Simulation summary

## non-polar orthorhombic Hf₀.₇₅Zr₀.₂₅O₂ (space group Pbcn) doped with 6.25 cat.% Gd and charge-balanced by oxygen vacancies on 1.56% of oxygen sites, stress-free, Hf₂₃Zr₇Gd₂O₆₃ SQS supercell, one configuration
HSE06 on r2SCAN+rVV10 geometries results
remark: not checked against measurements; 4f levels left out
energy of the highest filled state with respect to the polar Pca2_1 phase's, with the anions as the alignment reference: -0.32 eV
conduction band minimum relative to that of the polar Pca21 phase (aligned at the anions): -0.13 eV

## OH-terminated amorphous SiO₂ (4.1 OH nm⁻²), band of the O-H stretch of hydrogen-bonded OH bonded to Si (the higher in wavenumber of 2 such; one mode per cell) at the reacting site before the step (O)2Hf(NEtMe)2* + H2O → (O)2Hf(NEtMe)(OH)* + HNEtMe (earlier: Hf(NEtMe)4 binds at O-H and loses NEtMe as HNEtMe, then the grafted group loses NEtMe as HNEtMe to another O-H), in-plane cell area of 1.5 nm²
GGA-PBEsol results
remark: not checked against measurements; one small patch, and a learned potential made the glass; rough, from few k-points
in-plane IR intensity per cell (x + y): 1600 km/mol

## bare Ta(110), reaction Ti(NMe2)4 → Ti(NMe2)3* + NMe2* (dissociative adsorption), 1.23 nm² cell
r2SCAN+rVV10 results
QTAIM (Bader) charge of the reacting Ta atom at the transition state: 0.10 e
QTAIM (Bader) charge of the reacting Ti atom at the transition state: 1.65 e
QTAIM (Bader) charge of the reacting N atom at the transition state: -1.27 e

## exchange reaction AlHCl₂(g) + BH₃(g) → AlH₂Cl(g) + BH₂Cl(g)
PBE0-D3(BJ)//ωB97X-D3(BJ) results
remark: not checked against measurements
reaction enthalpy ΔHr (298 K): 54.0 kJ/mol

## zinc blende Si₀.₅Ge₀.₅, Ta_{Si}, an ordered alloy, charge 0, spin 1/2, about D2d symmetry, nucleus: Ge with 3 Si at 2.39 to 2.40 Å and 1 Ta at 2.53 Å, 2.53 Å from the atom with the most spin, mean of 4 alike
r2SCAN on HSE06 geometries results
remark: the isotropic part lacks core polarization
isotropic hyperfine coupling A_iso of the ⁷³Ge nucleus: 12.0 MHz
⁷³Ge anisotropic hf coupling A_aniso (A∥ = A_iso + 2A_aniso): 0.53 MHz

## the reaction chd* → cyclo[CH2CHCHCHCHCH]* + H* on Mo(110) precovered with 10.7 CO per nm², 1.12 nm² cell, chd: 1,3-cyclohexadiene
rev-vdW-DF2 results
remark: this method missed its lab check on clean surfaces' barriers; it binds differently on the clean surface
TS energy shift, covered minus clean surface, gas-referenced: 2.38 eV

## clean rutile TiO₂(110) slab, ordered monolayer of the amine C10H6F17N (R-NH2 → RNH2*, R = 1H,1H,2H,2H-perfluorodecyl), 2.09 × 10¹⁴ molecules/cm², 2 per cell
optB88-vdW on rev-vdW-DF2 geometries results
remark: not checked against measurements; sensitive to the slab's thickness
average reaction energy per adsorbate (uncoated surface and gas as reference, negative = favourable): -2.56 eV

## gas-phase dissociative ionization e⁻ + Y(iPr-fmd)3 → Y(iPr-fmd)2 + iPr-fmd⁺ (rearranged) + 2 e⁻, iPr-fmd: N,N'-diisopropylformamidinato
r2SCAN-D4//ωB97X-D3(BJ) results
remark: not checked against measurements
thermochemical threshold at 0 K: 10.77 eV

## (0001) face of 4H-SiC with each surface silicon capped by a single OH group, band of the bend of OH bonded to Si (5 modes per cell) at the reacting site after the step O-H* + MoO2Cl2 → O-MoO2Cl* + HCl, in-plane cell area of 1.0 nm²
GGA-PBEsol results
remark: not checked against measurements; an idealized termination; the product may have lower forms
infrared intensity I⊥ (per cell, field perpendicular to the surface plane): 21 km/mol

## sinoite (Si₂N₂O), Al_{Si}–P_{Si} center, charge -1, spin 1/2, about C1 symmetry, nucleus: Si with 1 O at 1.62 Å and 3 N at 1.71 to 1.73 Å, 2.98 Å from the atom with the most spin
HSE results
remark: this charge is never the stable one; the isotropic part lacks core polarization
Si-29 contact hyperfine constant: -16.9 MHz
²⁹Si anisotropic hyperfine parameter b (with A∥ = a + 2b): -1.28 MHz

## the reaction CH3NHCH2CH2N(CH3)CH3* → CH3N(CH3)CH2CH2NCH3* + H* on Al-terminated Ni2Al3(10-11)
rev-vdW-DF2 results
remark: not checked against measurements
reaction energy for separately adsorbed reactants and products: -0.78 eV

## a-HfO₂/a-InGa₃Zn₂O₈ stack, added F atom (bonded to 2 Ga at 1.93 to 1.99 Å with an angle of 102°; 2.2 Å into the amorphous InGa3Zn2O8 from the interface) at an O vacancy with added 2 F (charge 0; 2.4 Å into the amorphous InGa3Zn2O8 from the interface) in a stack
HSE06 ΔSCF results
remark: atoms' shifts narrowly missed their lab check; one small model of the interface
F 1s core-level binding energy referenced to the a-InGa₃Zn₂O₈ VBM (calibrated against one experimental line): 682.32 eV